{"compound": "clean C54 TiSi₂(001) surface", "system": "Cl atom (bonded to Ti of the surface; one of 2 alike) of reacted MoCl5 (split into Cl3Mo (on Si and Ti) and 2 × Cl (on Ti)), surface concentration Γ = 0.64 nm⁻²", "method": "r²SCAN+rVV10", "remark": "the thin slab distorts; the surface is metastable, as it has a lower form; may be in another magnetic state; other products may be lower", "bond length Cl-Ti (to the surface) [Å]": 2.25, "height above the adsorbate-free surface's top heavy atom [Å]": 2.4}